Relaxed structures from a DFT study of C on O's site next to Si on Al's site in Al2O3 (R-3c)

They can include metastable forms, forms that only their symmetry keeps from distorting, and reference structures, such as a clean host or a free molecule. Many lattices were held, and may come from another functional. Learned potentials proposed many of the starting structures, and made any amorphous part.

A supercell with the defect (75 Al, 1 C, 113 O and 1 Si atoms, charge +2, net moment 1 μB), relaxed in r2SCAN:
190
Lattice="4.7596 10.9917 -4.3321 7.1393 -9.6178 -4.3321 -11.8989 -1.374 -4.3321" pbc="T T T"
Al 0.021 0.009 -11.056
Al 0.001 -2.741 -10.581
Al -2.368 1.371 -10.571
Al 2.409 1.366 -10.598
O 1.661 -2.854 -9.752
O 4.126 -1.225 -9.764
O 4.146 1.216 -9.76
O -3.118 5.369 -9.759
O -3.109 -5.374 -9.746
O -0.924 -4.113 -9.737
O -3.109 -2.85 -9.747
O -0.719 -1.259 -9.725
O -3.303 -0.009 -9.746
O 1.487 0.001 -9.747
O -0.715 1.259 -9.732
O 1.675 2.844 -9.741
O -3.104 2.855 -9.743
O -0.917 4.123 -9.745
Al -4.761 -5.489 -8.916
Al 0.001 -5.484 -8.906
Al -2.376 -1.374 -8.895
Al 2.37 -1.383 -8.915
Al 7.22 -1.434 -8.91
Al -4.763 2.745 -8.915
Al 0.01 2.744 -8.902
Al 4.775 2.753 -8.901
Al -2.45 6.831 -8.917
Al -4.738 -8.238 -8.419
Al -2.378 -4.125 -8.422
Al 2.376 -4.112 -8.431
Al -4.762 0.001 -8.431
Al -0.008 -0.002 -8.407
Al 9.556 0.021 -8.377
Al -2.382 4.1 -8.424
Al 2.384 4.106 -8.424
Al -4.771 8.247 -8.431
Al 4.64 0.001 -8.331
O 5.7 -1.334 -7.662
O 0.837 6.84 -7.658
O -1.668 8.071 -7.688
O -3.816 -9.617 -7.577
O -1.635 -8.362 -7.569
O -6.394 -8.346 -7.574
O -4.021 -6.753 -7.58
O 0.732 -6.746 -7.584
O -6.21 -5.481 -7.574
O -1.456 -5.496 -7.577
O 3.308 -5.474 -7.588
O -4.033 -4.228 -7.571
O 0.726 -4.225 -7.58
O 5.492 -4.224 -7.591
O -6.42 -2.642 -7.586
O 3.116 -2.615 -7.604
O 7.869 -2.641 -7.582
O -3.849 -1.372 -7.564
O 0.91 -1.38 -7.576
O 10.454 -1.367 -7.56
O -6.407 -0.126 -7.575
O -1.669 -0.116 -7.56
O 3.052 -0.109 -7.569
O 7.863 -0.106 -7.626
O 5.519 1.446 -7.634
O -4.034 1.478 -7.579
O 0.721 1.481 -7.57
O 10.268 1.5 -7.55
O -6.219 2.746 -7.595
O -1.457 2.742 -7.577
O 3.316 2.724 -7.59
O 8.072 2.758 -7.573
O -4.035 4.007 -7.585
O 0.733 3.995 -7.584
O 5.492 3.995 -7.581
O -6.411 5.607 -7.578
O -1.669 5.587 -7.583
O 3.09 5.609 -7.574
O -3.844 6.873 -7.576
O -6.404 8.136 -7.571
O -4.01 9.726 -7.593
O -1.683 -2.64 -7.549
Al -4.775 -2.743 -6.792
Al 4.763 -2.74 -6.757
Al -7.147 1.377 -6.757
Al -2.353 9.621 -6.823
Al -7.136 -6.868 -6.74
Al -2.371 -6.874 -6.736
Al 2.374 -6.795 -6.742
Al -0.013 -2.747 -6.734
Al 9.529 -2.748 -6.732
Al -2.387 1.382 -6.742
Al 2.355 1.387 -6.715
Al 7.151 1.376 -6.743
Al -4.766 5.492 -6.743
Al -0.016 5.458 -6.74
Al 4.767 5.487 -6.737
Al -4.745 -5.52 -6.27
Al -0.009 -5.488 -6.259
Al 4.771 -5.486 -6.258
Al -7.171 -1.381 -6.272
Al 7.151 -1.366 -6.262
Al -0.011 2.732 -6.254
Al -9.521 2.755 -6.259
Al -4.762 2.765 -6.276
Al 4.755 2.752 -6.251
Al -2.377 6.839 -6.259
Al 7.129 6.864 -6.268
Al 2.524 -9.412 -6.244
Al -2.398 -1.37 -6.238
Al 2.357 -1.378 -6.25
Al 2.42 6.849 -6.235
O -0.487 9.467 -5.99
O 4.089 -9.689 -5.367
O 1.661 -8.105 -5.404
O 6.428 -8.118 -5.404
O -0.914 -6.874 -5.41
O 3.84 -6.86 -5.416
O -3.105 -5.614 -5.417
O 1.648 -5.597 -5.417
O 6.416 -5.598 -5.415
O -5.49 -3.998 -5.386
O -0.745 -4.009 -5.41
O 4.031 -4 -5.424
O -8.073 -2.761 -5.431
O 1.445 -2.748 -5.415
O 6.215 -2.733 -5.436
O -10.239 -1.485 -5.415
O -5.494 -1.532 -5.38
O -0.752 -1.494 -5.399
O 4.034 -1.477 -5.444
O -7.867 0.114 -5.425
O 1.641 0.111 -5.404
O 6.41 0.108 -5.428
O -10.433 1.382 -5.412
O -5.699 1.401 -5.444
O -0.943 1.356 -5.408
O 3.839 1.37 -5.427
O -7.873 2.645 -5.417
O -3.115 2.624 -5.417
O 1.645 2.633 -5.413
O 6.406 2.625 -5.425
O -5.489 4.241 -5.418
O -0.731 4.225 -5.416
O 4.025 4.234 -5.423
O -3.303 5.495 -5.417
O 1.453 5.496 -5.432
O 6.219 5.487 -5.424
O -0.715 6.754 -5.439
O 4.052 6.752 -5.41
O 1.733 8.315 -5.367
O 6.412 8.351 -5.415
O 3.865 9.629 -5.39
O -3.378 -2.745 -5.331
O -3.153 0.069 -5.35
Al -2.376 -4.143 -4.562
Al 2.378 -4.114 -4.577
Al -9.516 0.003 -4.581
Al -0.007 -0.01 -4.562
Al 4.756 0 -4.582
Al -4.835 0.054 -4.624
Al -2.384 4.118 -4.575
Al 2.379 4.119 -4.573
Al 4.774 8.237 -4.557
Al 4.796 -8.205 -4.538
Al 2.394 -6.856 -4.078
Si -4.836 -2.869 -4.15
Al -0.008 -2.753 -4.087
Al 4.75 -2.752 -4.107
Al -7.158 1.409 -4.111
Al -2.368 1.375 -4.091
Al 2.37 1.371 -4.084
Al 0 5.478 -4.093
Al 4.762 5.495 -4.092
O 3.113 -5.377 -3.253
O 0.916 -4.128 -3.253
O 3.102 -2.859 -3.262
O -6.203 0.034 -3.298
O 3.298 -0.006 -3.257
O -4.025 1.292 -3.258
O 3.106 2.859 -3.256
O 0.925 4.122 -3.251
O 3.107 5.386 -3.253
O -1.673 -2.872 -3.235
O 0.715 -1.265 -3.243
O -1.47 -0.004 -3.23
O 0.72 1.261 -3.244
O -1.652 2.865 -3.248
C -4.295 -1.578 -2.904
Al 2.37 -1.383 -2.414
Al 0.001 2.754 -2.402
Al -2.305 -1.374 -2.325
Al 0.018 0.019 -1.914

A supercell with the defect (31 Al, 1 C, 47 O and 1 Si atoms, charge +2, net moment 1 μB), relaxed in r2SCAN:
80
Lattice="4.7596 8.2438 0 9.5191 0 0 4.7596 -2.7479 -8.6642" pbc="T T T"
Al 9.532 0.005 -8.405
Al 14.298 -0.014 -8.427
Al 16.681 4.133 -8.383
Al 11.782 4.123 -8.332
O 12.837 2.785 -7.67
O 5.696 -1.389 -7.57
O 10.44 -1.367 -7.573
O 7.864 -0.119 -7.566
O 12.649 -0.116 -7.572
O 10.259 1.507 -7.598
O 15.008 1.474 -7.582
O 8.071 2.755 -7.55
O 14.988 4.015 -7.631
O 12.628 5.577 -7.601
O 10.201 4.02 -7.544
O 17.386 5.615 -7.547
Al 11.906 1.379 -6.767
Al 7.138 1.376 -6.741
Al 9.497 5.523 -6.75
Al 14.272 5.498 -6.746
Al 14.274 2.77 -6.288
Al 7.123 -1.364 -6.233
Al 11.863 -1.38 -6.25
Al 9.509 2.726 -6.25
O 13.332 1.413 -5.463
O 4.024 -1.526 -5.369
O 8.768 -1.498 -5.414
O 6.367 0.073 -5.356
O 11.162 0.119 -5.427
O 8.58 1.36 -5.41
O 6.393 2.616 -5.434
O 11.165 2.647 -5.436
O 8.783 4.248 -5.367
O 13.529 4.234 -5.433
O 15.71 5.478 -5.43
O 10.903 5.503 -5.339
Al 9.513 -0.012 -4.578
Al 4.679 0.063 -4.626
Al 7.063 4.082 -4.579
Al 11.902 4.115 -4.568
Al 7.149 1.349 -4.087
Al 11.866 1.396 -4.114
Si 9.435 5.371 -4.13
Al 14.257 5.5 -4.103
O 3.311 0.036 -3.302
O 5.486 1.285 -3.263
O 5.667 4.134 -3.25
O 10.359 4.091 -3.318
O 7.843 5.32 -3.346
O 15.018 6.976 -3.261
O 8.064 -0.018 -3.238
O 10.248 1.246 -3.243
O 7.846 2.835 -3.244
O 12.605 2.874 -3.249
O 12.606 5.377 -3.242
C 9.984 6.663 -2.9
Al 7.166 6.873 -2.493
Al 9.499 2.712 -2.402
Al 4.752 2.8 -2.411
Al 11.976 6.872 -2.33
Al 9.569 -0.008 -1.927
Al 4.903 0.196 -1.909
Al 7.151 4.096 -1.921
Al 11.925 4.108 -1.91
O 9.03 6.716 -1.654
O 1.773 -0.16 -1.089
O 4.042 1.508 -1.067
O 8.831 1.467 -1.065
O 6.226 2.746 -1.077
O 10.991 2.74 -1.092
O 4.055 4.01 -1.082
O 8.812 3.996 -1.104
O 6.503 5.644 -1.094
O 13.411 6.875 -1.063
O 6.477 -0.08 -1.04
O 11.26 5.569 -1.03
Al 9.596 5.437 -0.257
Al 2.4 1.378 -0.232
Al 7.177 1.397 -0.214
Al 4.77 5.482 -0.247

A supercell with the defect (31 Al, 1 C, 47 O and 1 Si atoms, charge +2, net moment 1 μB), relaxed in HSE06:
80
Lattice="4.7596 8.2438 0 9.5191 0 0 4.7596 -2.7479 -8.6642" pbc="T T T"
Al 9.532 0.005 -8.403
Al 14.299 -0.016 -8.427
Al 16.682 4.132 -8.382
Al 11.781 4.123 -8.329
O 12.838 2.786 -7.671
O 5.697 -1.39 -7.569
O 10.44 -1.368 -7.572
O 7.864 -0.119 -7.565
O 12.649 -0.117 -7.571
O 10.26 1.508 -7.598
O 15.008 1.473 -7.58
O 14.988 4.014 -7.632
O 12.627 5.576 -7.6
O 8.073 2.755 -7.549
O 10.201 4.02 -7.544
O 17.386 5.615 -7.547
Al 11.906 1.379 -6.767
Al 9.496 5.522 -6.751
Al 7.138 1.376 -6.741
Al 14.271 5.497 -6.746
Al 14.274 2.77 -6.285
Al 7.122 -1.363 -6.231
Al 11.862 -1.381 -6.248
Al 9.509 2.726 -6.248
O 13.331 1.413 -5.462
O 4.024 -1.53 -5.366
O 8.767 -1.498 -5.413
O 6.366 0.074 -5.355
O 11.162 0.118 -5.427
O 8.58 1.36 -5.41
O 6.393 2.617 -5.433
O 11.165 2.646 -5.436
O 8.785 4.25 -5.365
O 13.528 4.234 -5.432
O 15.708 5.478 -5.43
O 10.899 5.504 -5.335
Al 9.513 -0.012 -4.578
Al 4.678 0.062 -4.627
Al 7.064 4.083 -4.579
Al 11.899 4.116 -4.567
Al 7.149 1.349 -4.086
Al 11.866 1.396 -4.112
Si 9.436 5.373 -4.134
Al 14.255 5.5 -4.101
O 3.311 0.037 -3.303
O 5.486 1.286 -3.263
O 10.356 4.093 -3.32
O 7.845 5.321 -3.348
O 15.017 6.976 -3.261
O 8.063 -0.018 -3.238
O 10.247 1.246 -3.243
O 7.845 2.836 -3.244
O 12.604 2.874 -3.248
O 5.668 4.135 -3.25
O 12.606 5.375 -3.241
C 9.975 6.657 -2.888
Al 7.165 6.873 -2.499
Al 9.5 2.714 -2.405
Al 4.752 2.803 -2.413
Al 11.971 6.871 -2.334
Al 9.567 -0.009 -1.926
Al 4.908 0.203 -1.908
Al 7.152 4.096 -1.919
Al 11.926 4.108 -1.908
O 9.048 6.713 -1.676
O 1.776 -0.161 -1.088
O 4.043 1.508 -1.066
O 8.832 1.467 -1.065
O 6.227 2.746 -1.077
O 10.991 2.74 -1.091
O 4.057 4.009 -1.082
O 8.813 3.996 -1.102
O 6.506 5.646 -1.095
O 13.41 6.875 -1.064
O 6.478 -0.079 -1.039
O 11.263 5.566 -1.025
Al 9.601 5.432 -0.254
Al 2.4 1.378 -0.232
Al 7.178 1.398 -0.215
Al 4.77 5.482 -0.249

A supercell with the defect (31 Al, 1 C, 47 O and 1 Si atoms, charge +2, net moment 1 μB), relaxed in PBEsol:
80
Lattice="4.7596 8.2438 0 9.5191 0 0 4.7596 -2.7479 -8.6642" pbc="T T T"
Al 9.53 0.007 -8.403
Al 14.297 -0.015 -8.425
Al 16.681 4.133 -8.384
Al 11.786 4.123 -8.331
O 12.839 2.783 -7.668
O 5.698 -1.39 -7.571
O 10.441 -1.366 -7.573
O 7.863 -0.12 -7.565
O 12.649 -0.118 -7.569
O 10.26 1.509 -7.598
O 15.006 1.474 -7.578
O 8.072 2.754 -7.552
O 14.986 4.014 -7.632
O 12.628 5.579 -7.6
O 10.199 4.018 -7.546
O 17.384 5.617 -7.547
Al 11.907 1.379 -6.767
Al 9.497 5.52 -6.754
Al 7.138 1.374 -6.742
Al 14.274 5.498 -6.748
Al 14.275 2.767 -6.282
Al 7.125 -1.366 -6.232
Al 11.865 -1.379 -6.247
Al 9.509 2.726 -6.248
O 13.333 1.409 -5.456
O 4.025 -1.529 -5.366
O 8.771 -1.499 -5.414
O 6.372 0.073 -5.355
O 11.165 0.12 -5.424
O 8.581 1.36 -5.411
O 6.395 2.613 -5.434
O 11.168 2.646 -5.438
O 8.785 4.247 -5.371
O 13.531 4.235 -5.432
O 15.71 5.478 -5.431
O 10.903 5.505 -5.339
Al 9.514 -0.011 -4.579
Al 4.687 0.054 -4.615
Al 7.067 4.082 -4.584
Al 11.902 4.116 -4.571
Al 7.15 1.351 -4.086
Al 11.87 1.396 -4.112
Si 9.439 5.38 -4.132
Al 14.257 5.5 -4.1
O 3.315 0.039 -3.288
O 5.486 1.29 -3.266
O 10.364 4.091 -3.317
O 7.841 5.321 -3.346
O 15.016 6.977 -3.26
O 8.066 -0.016 -3.238
O 10.249 1.245 -3.243
O 7.847 2.839 -3.246
O 12.605 2.875 -3.249
O 5.669 4.136 -3.249
O 12.604 5.377 -3.244
C 9.974 6.663 -2.888
Al 7.165 6.87 -2.495
Al 9.5 2.712 -2.404
Al 4.751 2.803 -2.413
Al 11.964 6.875 -2.339
Al 9.567 -0.01 -1.923
Al 4.898 0.201 -1.909
Al 7.15 4.097 -1.92
Al 11.92 4.109 -1.913
O 9.035 6.705 -1.666
O 1.776 -0.161 -1.089
O 4.039 1.513 -1.065
O 8.831 1.467 -1.064
O 6.224 2.746 -1.078
O 10.988 2.741 -1.092
O 4.053 4.01 -1.083
O 8.811 3.994 -1.102
O 6.505 5.646 -1.094
O 13.406 6.876 -1.063
O 6.474 -0.081 -1.04
O 11.258 5.569 -1.029
Al 9.594 5.436 -0.254
Al 4.77 5.484 -0.251
Al 2.397 1.38 -0.234
Al 7.175 1.398 -0.216

A supercell with the defect (31 Al, 1 C, 47 O and 1 Si atoms, charge +2, net moment 1 μB), relaxed in RPBE:
80
Lattice="4.7596 8.2438 0 9.5191 0 0 4.7596 -2.7479 -8.6642" pbc="T T T"
Al 9.53 0.007 -8.403
Al 14.298 -0.015 -8.425
Al 16.682 4.133 -8.383
Al 11.788 4.123 -8.335
O 12.836 2.783 -7.67
O 5.695 -1.39 -7.571
O 10.438 -1.366 -7.573
O 7.865 -0.116 -7.565
O 12.652 -0.114 -7.568
O 10.262 1.506 -7.598
O 15.009 1.47 -7.578
O 8.069 2.754 -7.551
O 14.988 4.018 -7.634
O 12.632 5.574 -7.604
O 10.204 4.022 -7.546
O 17.387 5.613 -7.547
Al 11.908 1.38 -6.768
Al 9.498 5.521 -6.754
Al 7.138 1.374 -6.742
Al 14.274 5.498 -6.749
Al 14.275 2.768 -6.283
Al 7.125 -1.365 -6.233
Al 11.865 -1.379 -6.247
Al 9.51 2.726 -6.249
O 13.337 1.409 -5.457
O 4.024 -1.525 -5.365
O 8.769 -1.496 -5.415
O 6.369 0.067 -5.352
O 11.163 0.117 -5.425
O 8.585 1.36 -5.411
O 6.393 2.617 -5.433
O 11.167 2.65 -5.438
O 8.783 4.244 -5.371
O 13.529 4.231 -5.433
O 15.714 5.477 -5.431
O 10.908 5.507 -5.338
Al 9.514 -0.012 -4.579
Al 4.686 0.055 -4.615
Al 7.066 4.081 -4.584
Al 11.902 4.117 -4.571
Al 7.15 1.349 -4.086
Al 11.869 1.396 -4.113
Si 9.438 5.381 -4.132
Al 14.256 5.5 -4.101
O 3.31 0.039 -3.289
O 5.488 1.29 -3.265
O 10.36 4.094 -3.316
O 7.842 5.325 -3.346
O 15.018 6.973 -3.26
O 8.06 -0.017 -3.239
O 10.251 1.249 -3.244
O 7.848 2.834 -3.245
O 12.607 2.871 -3.25
O 5.665 4.136 -3.249
O 12.605 5.381 -3.245
C 9.982 6.667 -2.898
Al 7.165 6.871 -2.493
Al 9.499 2.712 -2.403
Al 4.751 2.801 -2.413
Al 11.963 6.876 -2.339
Al 9.568 -0.01 -1.923
Al 4.897 0.198 -1.908
Al 7.149 4.096 -1.92
Al 11.921 4.109 -1.913
O 9.026 6.71 -1.649
O 1.772 -0.157 -1.09
O 4.036 1.508 -1.066
O 8.829 1.463 -1.064
O 6.227 2.746 -1.078
O 10.991 2.74 -1.093
O 4.052 4.014 -1.083
O 8.807 3.997 -1.101
O 6.502 5.643 -1.095
O 13.41 6.876 -1.064
O 6.473 -0.078 -1.041
O 11.257 5.566 -1.029
Al 9.592 5.438 -0.255
Al 4.771 5.484 -0.252
Al 2.396 1.38 -0.234
Al 7.175 1.398 -0.216
